First-principles data

With r²SCAN+rVV10, we obtain for the (103) surface of Ac2O2Te in I4/mmm an E_vac − E_VBM of 3.6 eV. With DFT (r2SCAN), we obtain for the (11-20) surface of V3MoN4 in P-6m2 a work function φ of 4.9 eV. Calculations on MgNiP2O7 in C2 with r²SCAN+U yield an atomic volume of 11 Å³ per atom. With DFT (r2SCAN), we obtain for TlCuZnI4 in I222 a total magnetic moment per atom of 0.0 μB/atom. With r²SCAN+rVV10, we obtain for the (0001) surface of Ga2SeS in P63mc a surface energy γ of 0.1 J/m². Calculations on the titanium vanadium oxide Ti2VO6 in P42/mnm with r²SCAN+rVV10 yield an atomic volume of 10 Å³ per atom. Calculations on CuZnSe2 in I-42d with DFT (r2SCAN) yield a smallest principal value of ħω_p of 3.49 eV, a second-largest principal plasma energy ħω_p as a fraction of the largest of 0.89, a solar-weighted absorptance of a planar surface of 53 %, a light transmittance τv of a layer of thickness 10 nm under daylight illumination of 89 %, a localized surface plasmon resonance quality factor −ε1/ε2 at 633 nm of 0.00 and a power reflection coefficient at 633 nm of 12 %. Calculations on titanite-type CaSi2O5 in C2/c with DFT (r2SCAN) yield a first-step mass uptake from ice of 4.1 %. With DFT (r2SCAN), we obtain for MnGe3O8 in Cmmm a B0 of 253 GPa. With DFT (r2SCAN), we obtain for NaTiO(PO4) in Pnma a calculated electronic band gap of 3.4 eV. With r²SCAN+rVV10, we obtain for the hafnium selenide Hf5Se8 in C2/m an atomic volume of 23 Å³ per atom. Calculations on the nickel rhodium silicide NiRh3Si8 in Pm-3m with DFT (r2SCAN) yield a B0 of 173 GPa.